First-principles data

## SrMg9Zn2 (I41/amd)
r²SCAN results
unscreened plasma energy of the conduction electrons: 3.34 eV
smallest principal Drude plasma energy ħω_p: 2.96 eV
energy of the lowest plasmon mode: 10.63 eV
−Re(ε)/Im(ε) at a wavelength of 633 nm: 1.2
solar absorptance at zero transmittance: 21 %
luminous transmittance T_lum for a 10 nm thin film: 19 %

## Y2Pd6P (Fm-3m, #225)
r²SCAN results
ΔEf: -0.88 eV/atom

## Ba2Cu3F12 (P-1)
r²SCAN results
principal EFG component Vzz at the Ba site: 2.89 ×10²¹ V/m²
Ba-site field-gradient asymmetry parameter: 0.67
magnitude of e²qQ/h at the Ba site: 16.5 MHz
highest ν_NQR(Ba): 8.85 MHz

## Ba2Mg16Ga (R3m)
r²SCAN results
mean net atomic charge of Ba from Bader analysis: 1.05 e
mean net atomic charge of Ga from Bader analysis: -1.94 e

## Nb5Rh4Zn (P4/mmm, #123)
r²SCAN results
principal EFG component Vzz at the Zn site: -2.89 ×10²¹ V/m²
Zn-site field-gradient asymmetry parameter: 0.00
magnitude of e²qQ/h at the Zn site: 8.53 MHz
highest ν_NQR(Zn): 2.56 MHz

## Er3Cu4Ge4 (Immm, #71)
r²SCAN results
unscreened plasma frequency: 3.23 eV
Fermi-surface rms average of vF: 6.20 ×10⁵ m/s
λ × ρ0: 30.7 ×10⁻¹⁶ Ω m²
ωp,min: 2.57 eV
plasma frequency along the direction where it is highest: 3.97 eV
ρλ along the most favorable axis: 22.1 ×10⁻¹⁶ Ω m²

## C14H17BrCl2N2S (P-1)
r2SCAN+rVV10 results
hole eff. mass (11° from c): 11 m_0
mh* (11° from a): 14 m_0

## Rb4LiAg3F12 (Im-3m)
r²SCAN results
mean Rb Bader volume: 24.1 Å3
mean Li Bader volume: 3.5 Å3
mean Ag Bader volume: 13.2 Å3
mean F Bader volume: 14.7 Å3

## Na2Pb2InBr7 (Imm2)
r2SCAN+rVV10 shifted to the HSE06 gap results
calculated absorption threshold measured from the band-gap energy: 0.00 eV
direct absorption onset at α = 10 μm⁻¹: 3.24 eV
coefficient of direct absorption for 589 nm light: 0.00 per μm
ideal solar cell efficiency for a 0.5 μm thick absorber with direct absorption only: 8.8 %

## Gd7CoI12 (P1, #1)
r2SCAN+rVV10 results
Co-site μ_spin magnitude (incl. SOC): 0.96 μ_B
total spin magnetization with SOC: 20.97 μB per formula unit

## CsFeAlH6 (P312, #149)
r²SCAN results
ΔE(VB1–VB2): 0.15 eV

## CePt2B (P6222, #180)
r²SCAN results
ρλ along the worst axis: 45.5 ×10⁻¹⁶ Ω m²
degree of transport spin polarisation: -24 %